[r2SCAN] NbV4W5 (space group P4/mmm): mean Bader basin volume (Nb) = 13.9 Å³, mean Bader basin volume (V) = 10.2 Å³, mean Bader basin volume (W) = 18.8 Å³
[r2SCAN] LaCeHgO2 (space group I4mm): mean Bader basin volume (La) = 21.1 Å³, mean Bader basin volume (Ce) = 20.4 Å³, mean Bader basin volume (Hg) = 39.6 Å³, mean Bader basin volume (O) = 13.8 Å³
[r2SCAN] Co3Ir (space group P-6m2): mean Bader basin volume (Co) = 10.9 Å³, mean Bader basin volume (Ir) = 14.9 Å³
[r2SCAN] Cs5Hg19 (space group I4/m): mean Bader basin volume (Cs) = 37.0 Å³, mean Bader basin volume (Hg) = 32.5 Å³
[r2SCAN+rVV10] Rb2KSbS4 (space group I-42m): mean Bader basin volume (Rb) = 27.6 Å³, mean Bader basin volume (K) = 22.1 Å³, mean Bader basin volume (Sb) = 19.1 Å³, mean Bader basin volume (S) = 36.5 Å³
[r2SCAN] BaCuF6 (space group P-1): mean Bader basin volume (Ba) = 22.7 Å³, mean Bader basin volume (Cu) = 6.3 Å³, mean Bader basin volume (F) = 13.1 Å³
[r2SCAN] Mn3PdPt12 (space group P4/mmm): mean Bader basin volume (Mn) = 9.5 Å³, mean Bader basin volume (Pd) = 13.6 Å³, mean Bader basin volume (Pt) = 16.5 Å³
[r2SCAN+rVV10] K4YNp3S8 (space group R-3m): mean Bader basin volume (K) = 20.9 Å³, mean Bader basin volume (Y) = 14.8 Å³, mean Bader basin volume (Np) = 21.2 Å³, mean Bader basin volume (S) = 33.0 Å³